DFT results

amorphous Al2O3/amorphous InGaZnO4 heterostructure, O atom (bonded to 1 Ga at 1.89 Å and 2 In at 2.06 to 2.12 Å; 4.4 Å from the defect's centre; 4.4 Å into the amorphous InGaZnO4 from the interface) at C on O's site with added H (charge +5; 2.7 Å into the amorphous InGaZnO4 from the interface) in a stack
functional: r2SCAN ΔSCF on HSE06 geometries
remark: atoms' shifts narrowly missed their lab check; one small model of the interface; includes a wider rearrangement of the stack; atoms move off their sites
O 1s binding energy shift relative to the average inside the defect-free amorphous InGaZnO4: 0.28 eV

amorphous HfO2 with 6.7 OH groups/nm², O atom (bonded to H and Si, and to Hf of the surface; donating an H bond to O) of intact adsorbed SiMe3(OH), surface concentration Γ = 0.84 nm⁻²
functional: PBEsol ΔSCF on r2SCAN+rVV10 geometries
remark: not checked against measurements; one small patch, and a learned potential made the glass
core-level O 1s binding-energy shift (relative to O bonded to H and Si in gaseous SiMe3(OH)): -1.32 eV

TiSi2(001) (Strukturbericht C54, clean surface), O atom (bonded to C; O-C 1.15 Å; one of 2 alike) of intact adsorbed Mo(CO)6, surface concentration Γ = 0.64 nm⁻²
functional: RPBE ΔSCF on r2SCAN+rVV10 geometries
remark: not checked against measurements; the thin slab distorts; the surface is metastable, as it has a lower form; at best metastable, as a reacted form is lower; a charge-transfer final state, so the main line may lie higher
O 1s XPS chemical shift (work function of the adsorbate-free surface added) from O bound to C in gas-phase molybdenum hexacarbonyl: -3.26 eV

amorphous In-Ga-Zn oxide (In:Ga:Zn = 3:1:1), O atom (neighbours Ga at 1.85 Å (which has 4 O), Ga at 1.87 Å (4 O), In at 2.12 Å (5 O); 2.42 Å from the defect) at an O vacancy (charge +2; the missing O was bonded to 2 In and 1 Ga; nearest metals Ga at 2.1 Å, In at 2.2 Å, In at 2.3 Å, In at 3.2 Å and Zn at 3.3 Å)
functional: HSE06 ΔSCF on r2SCAN geometries
remark: not checked against measurements; a learned potential made the glass; includes a lasting rearrangement of the glass; without the cell's charged background, about 0.2 eV higher per unit of positive charge
ΔE_B(O 1s) with respect to the pristine-film O average: 0.69 eV

hydroxylated (001) face of anatase-phase TiO2 bearing 4.7 terminal OH groups per square nanometer, O atom (bonded to H and P; donating an H bond to O; O-P 1.57 Å) of intact adsorbed BuPO3H2, surface concentration Γ = 0.78 nm⁻²
functional: HSE06 ΔSCF on r2SCAN+rVV10 geometries
remark: not checked against measurements; the real surface's full reconstruction is left out
core-level O 1s binding-energy shift (relative to O bonded to H and P in gaseous BuPO3H2): -0.91 eV

α-Al2O3 (space group R-3c), interstitial Co, charge -1, atom: O with 3 Al at 1.84 to 1.90 Å and 1 Co at 1.85 Å, 1.9 Å from the defect
functional: PBEsol ΔSCF on r2SCAN geometries
remark: such values missed their lab check
O 1s core-electron binding energy shift (ΔCEBE) relative to the pristine lattice: -1.04 eV

SiO2 on GaN(1-100), O atom (bonded to 1 Si at 1.65 Å and 2 Ga at 1.91 to 2.19 Å; 4.8 Å from the defect's centre; 0.8 Å into the amorphous SiO2 from the interface) at an N vacancy (charge +3; 3.4 Å into the GaN from the interface) in a stack
functional: HSE06 ΔSCF
remark: atoms' shifts narrowly missed their lab check; one small model of the interface; not converged with the cell's size
ΔBE (O 1s, same atom, with defect minus without): 1.96 eV

W(110)/m-HfO2(010)/W(110) stack with 5.6 extra O atoms per nm², O atom (bonded to 1 W at 2.10 Å and 2 Hf at 2.13 to 2.17 Å; 2.5 Å from the defect's centre; 2.2 Å into the monoclinic HfO2(010) from the electrode's outer plane) at an O vacancy (3.9 Å into the monoclinic HfO2(010) from the electrode's outer plane) in a stack
functional: PBEsol ΔSCF on r2SCAN geometries
remark: atoms' shifts narrowly missed their lab check; one small model of the interface; includes a wider rearrangement of the stack; the shift's zero is unsure by a few tenths of an eV
ΔBE(O 1s) vs. the defect-free m-HfO2(010) mean at 3–5.5 Å from the metal: -0.90 eV
initial-state component of the O 1s CLS vs. the mean line in pristine m-HfO2(010) at 3–5.5 Å from the metal: -0.29 eV
O 1s final-state shift relative to the mean line of defect-free monoclinic HfO2(010) between 3 and 5.5 Å from the metal: -0.61 eV

amorphous 2:1:2 indium-gallium-zinc oxide, O atom (of a hydroxyl; neighbours Zn at 2.00 Å (which has 4 O), Zn at 2.05 Å (4 O), Zn at 2.06 Å (4 O); H at 0.980 Å; 0.98 Å from the defect) at interstitial H (charge -1; as a hydroxyl; nearest metals Zn at 2.3 Å, Zn at 2.4 Å, In at 2.4 Å, Zn at 2.5 Å and Ga at 3.3 Å)
functional: HSE06 ΔSCF on r2SCAN geometries
remark: a learned potential made the glass; it may ionize in a larger cell; metals trap two of the electrons, and in HSE06 such forms are almost never as stable as charge +1; without the cell's charged background, about 0.2 eV higher per unit of positive charge
ΔE_B(O 1s) with respect to the pristine-film O average: 1.54 eV

amorphous Ga-Zn oxide (Ga:Zn = 1:5), O atom (neighbours Ga at 1.88 Å (which has 4 O), Zn at 1.95 Å (4 O), Zn at 1.99 Å (4 O), Zn at 2.24 Å (5 O); 2.49 Å from the defect) at an O vacancy with one H 2.4 Å away (charge -1; as H on metal; the missing O was bonded to 4 Zn; the metals nearest to the vacant site are Zn at 1.6 Å, Zn at 1.6 Å, Zn at 1.8 Å, Zn at 2.3 Å and Zn at 3.2 Å)
functional: LAK ΔSCF on r2SCAN geometries
remark: not checked against measurements; a learned potential made the glass; the structure isn't a minimum in HSE06; it may ionize in a larger cell; metals trap two of the electrons, and in HSE06 such forms are almost never as stable as charge +1; without the cell's charged background, about 0.2 eV higher per unit of positive charge
ΔE_B(O 1s) with respect to the pristine-film O average: 0.15 eV

amorphous SiO2 on amorphous InGaZnO4 (model 2), O atom (bonded to 1 Si at 1.61 Å, 1 Zn at 1.97 Å and 1 In at 2.37 Å; 5.7 Å from the defect's centre; 0.1 Å into the amorphous SiO2 from the interface) at an O vacancy with added H (charge +1; 1.0 Å into the amorphous InGaZnO4 from the interface) in a stack
functional: PBEsol ΔSCF on HSE06 geometries
remark: atoms' shifts narrowly missed their lab check; one small model of the interface; includes a wider rearrangement of the stack
ΔBE (O 1s, same atom, with defect minus without): 0.13 eV
initial-state contribution to the O 1s core-level shift relative to the same atom without the defect: 0.17 eV
final-state relaxation contribution to the O 1s BE shift vs. the same atom with no defect: -0.04 eV

amorphous 1:3:6 indium-gallium-zinc oxide, O atom (of a hydroxyl; neighbours Ga at 1.87 Å (which has 4 O), Zn at 2.00 Å (4 O); H at 1.001 Å; 1.0 Å from the defect) at interstitial H (charge -1; as a hydroxyl; nearest metals Ga at 2.5 Å, Zn at 2.5 Å, In at 3.0 Å, In at 3.0 Å and Ga at 3.0 Å)
functional: LAK ΔSCF on r2SCAN geometries
remark: a learned potential made the glass; it may ionize in a larger cell; metals trap two of the electrons, and in HSE06 such forms are almost never as stable as charge +1; without the cell's charged background, about 0.2 eV higher per unit of positive charge
ΔE_B(O 1s) with respect to the pristine-film O average: 0.86 eV